First-principles data

wurtzite GaN, Sc–N defect pair (Sc(Ga)–N(i)), total spin moment of 2 μB in the +1 charge state and 1 μB in the 0 charge state; DD-r²SCAN; configuration coordinate displacement ΔQ for the +1/0 transition 2.72 amu^½ Å; largest single-atom relaxation between charge states +1 and 0 0.27 Å
monoclinic ZrO2, Se substitutional on O, O site surrounded by 3 Zr atoms averaging 2.09 Å away, m_tot(q = +4) = 0 μB, m_tot(q = +3) = 1 μB, q = +4 not in its ground-state configuration; DD-r²SCAN (remark: it has rearranged away from the named sites; one charge is never the lowest (negative U)); configuration coordinate displacement ΔQ for the +4/+3 transition 4.74 amu^½ Å; largest single-atom relaxation between charge states +4 and +3 0.48 Å
rutile TiO2, Ga substitutional on Ti, total spin moment of 2 μB in the +1 charge state and 1 μB in the 0 charge state; HISS (remark: depends on the cell's size); configuration coordinate displacement ΔQ for the +1/0 transition 3.05 amu^½ Å; largest single-atom relaxation between charge states +1 and 0 0.23 Å
HfZrO4 (space group Pc), La on Zr's site next to a vacancy of O, on the O site with 1 Hf + 2 Zr neighbours at a mean 2.11 Å, net spin 1 μB at charge 0 and 0 μB at charge -1; DFT-r2SCAN; configuration coordinate displacement ΔQ for the 0/-1 transition 1.99 amu^½ Å; largest single-atom relaxation between charge states 0 and -1 0.12 Å
monoclinic HfO2 (space group P21/c), La on Hf's site next to interstitial Cu, net spin 1 μB at charge +1 and 0 μB at charge 0; DD-r²SCAN; configuration coordinate displacement ΔQ for the +1/0 transition 6.49 amu^½ Å; largest single-atom relaxation between charge states +1 and 0 0.66 Å
quartz (SiO2) (space group P3221), C–K defect pair (C(O)–K(i)), total magnetization (μB): 2 for q = +1, 1 for q = 0, metastable minimum for q = 0; DD-r²SCAN; configuration coordinate displacement ΔQ for the +1/0 transition 3.15 amu^½ Å; largest single-atom relaxation between charge states +1 and 0 0.26 Å
4H-SiC (space group P63mc), Ge on Si's site next to S on C's site, on the hexagonal site of C and the hexagonal site of Si, net spin 0 μB at charge +2 and 1 μB at charge +1; DD-r²SCAN (remark: the pair isn't bound at some charges); configuration coordinate displacement ΔQ for the +2/+1 transition 1.41 amu^½ Å; largest single-atom relaxation between charge states +2 and +1 0.22 Å
beta-Si3N4 (space group P63/m), Ge–H defect pair (Ge(Si)–H(i)), total magnetization (μB): 1 for q = -2, 0 for q = -3, metastable minimum for q = -2; HISS (remark: it has rearranged away from the named sites; one charge is never the lowest (negative U); the pair isn't bound at some charges); configuration coordinate displacement ΔQ for the -2/-3 transition 3.64 amu^½ Å; largest single-atom relaxation between charge states -2 and -3 0.55 Å
2H-AlN, aluminum–nitrogen divacancy (v(Al)–v(N)), total magnetization (μB): 1 for q = +3, 0 for q = +2, metastable minimum for q = +2; DD-r²SCAN (remark: the spin is unsure; may be a broken-symmetry spin state); configuration coordinate displacement ΔQ for the +3/+2 transition 1.35 amu^½ Å; largest single-atom relaxation between charge states +3 and +2 0.17 Å
diamond cubic Si, Ge–Pt defect pair (Ge(Si)–Pt(Si)), total spin moment of 0 μB in the +2 charge state and 1 μB in the +1 charge state; HISS (remark: the pair isn't bound at some charges); configuration coordinate displacement ΔQ for the +2/+1 transition 2.37 amu^½ Å; largest single-atom relaxation between charge states +2 and +1 0.12 Å
sapphire (Al2O3), W interstitial, total spin moment of 1 μB in the +1 charge state and 0 μB in the 0 charge state; DFT-HSE06; configuration coordinate displacement ΔQ for the +1/0 transition 1.00 amu^½ Å; largest single-atom relaxation between charge states +1 and 0 0.07 Å